Calculated properties

* CdIn4As4Se [No. 160], (11-20)-oriented surface, 6.5 Å thick layer: HSE06 hybrid DFT calculated E_gap 1.17 eV
* Ta4WMn5 [No. 123]: HSE12 calculated E_gap 0.00 eV
* LaCoPoO6 [P312], (11-20) surface, 10.4 Å film: HISS calculated E_gap 1.79 eV
* InI2 [Pnna]: HSE06 hybrid DFT calculated E_gap 2.78 eV
* LiSO3F [No. 12], two-dimensional (2D) nanosheet, 2-layer slab: HSE06 hybrid DFT calculated E_gap 8.08 eV
* Ba4SSe3 [No. 166], (11-20)-oriented surface, 6.9 Å thick layer: HISS calculated E_gap 2.19 eV
* Bi2AsS [No. 166], (11-20)-oriented surface, 6.0 Å thick layer: HSE12s+SOC calculated E_gap 0.00 eV
* Pd2SeS3 [Pc], sheet, 3 layers: HISS calculated E_gap 1.60 eV
* CrGe [P6/mmm], (10-10) surface, 10.0 Å film: HISS calculated E_gap 0.00 eV
* Rb2TeO2F4 [No. 87], (101)-oriented surface, 20.4 Å thick layer: HISS+SOC calculated E_gap 6.40 eV
* CsK3Au4 [No. 229]: GGA-PBEsol calculated E_gap 0.00 eV
* SnHgS2 [No. 2], (100)-oriented surface, 11.2 Å thick layer: HISS calculated E_gap 0.00 eV
* ScNiP [No. 62], (100)-oriented surface, 12.5 Å thick layer: PBEsol+DMFT calculated E_gap 0.00 eV
* Sr2Ta2O7 [No. 12], (110)-oriented surface, 16.7 Å thick layer: vdW-DF3-opt1 calculated E_gap 3.95 eV; vs observed: bulk Sr2Ta2O7 (Cmcm): band gap = 4.6 eV (powder)
* CdS [No. 8]: GLLB-SC calculated E_gap 2.33 eV; vs observed: CdS (P63mc): band gap = 2.5 eV (298 K)
* Mg6NiO8 [Fm-3m]: HSE12 calculated E_gap 3.84 eV